r2SCAN+D3(BJ) gives Bi8Te3SeS2 (space group Pm) a computed band gap of 0.00 eV.

HISS gives the (100) surface of MgZnO2 (space group P4/nmm) (9.0 Å film) an ionization energy of 6.03 eV.

PBEsol+D3 gives Li substituting for Na (LiNa) in BH3Na (space group P-1) (1 out of 12) a computed widest gap near the Fermi level of 4.706 eV and a computed gap between filled and empty levels of 4.706 eV.

HSE06 gives Ba3CuPd3 (space group C2/m) a computed band gap of 0.00 eV.

r²SCAN predicts that AsPSb4Y6 (space group Cmmm) has a transverse speed of sound in a polycrystal of 2.833 km/s and an elastic Debye temperature of 308.2 K.

r²SCAN gives Ag7Cu3 (110) (space group P4mm) (6.0 Å thick layer) a work function of 4.40 eV.

PBEsol predicts that Cr6PtRh5 (001) (space group Immm) (5.6 Å thick layer) (remark: doubtful: the cells may be in different spin or electronic states, so their differences needn't come from the stated change) has a largest spin moment on one atom of 2.574 μB.

HSE06 predicts that Fe substituting for Pt in SnPtO4 (space group I41md) (25% Fe) (remark: doubtful: the moment doesn't fit the electron count, so bands are partly filled on this k-mesh) has a computed widest gap near the Fermi level of 1.962 eV, a computed gap between filled and empty levels of 0.000 eV, a net spin moment of the cell of 5.5 μB and a largest spin moment on one atom of 4.185 μB.

r²SCAN gives the neutral Ga vacancy (VGa) (site 3 of 6) in AlGa6N7 (space group Cm) (cell size N_atoms = 28) a net spin moment of the cell of 3 μB and a largest spin moment on one atom of 0.597 μB.

PBEsol predicts that AlAs2Ga2InSb2 (space group Cm) has a bulk modulus of 56 GPa.

HSE06 predicts that the neutral Au vacancy (VAu) (site 1 of 3) in Au3Pd (space group Pmm2) (in the palladium-rich limit, using a cell of 32 atoms) (remark: doubtful: it includes the strain energy of another functional's geometry) has a formation energy of 0.69 eV.

HSE06 predicts that As substituting for Se (site 2 of 2) in Pb3SSeTe (space group P3m1) (1 in 6) (remark: doubtful: it includes the strain energy of another functional's geometry) has a substitution energy of 1.82 eV.

HSE06 predicts that CaF6Ti (001) (space group Fm-3m) (16.5 Å thick layer) has a surface energy of 0.29 J/m2.

SOGGA predicts that O substituting for S (OS) in rock-salt SSc (1 out of 16) has a density of states within about 0.4 eV of the Fermi level of 0.517 states/eV per atom.

rev-vdW-DF2 gives HfS6Sn2 (space group C2/m) a mean electron effective mass of 0.67 m_e.

r²SCAN gives Ag3Cu (100) (space group P4/nmm) (8.5 Å thick layer) a mean distance to the nearest neighbour of 2.676 Å, a distance between the film's outermost nuclei of 7.178 Å and a shortest distance between two atoms of 2.402 Å.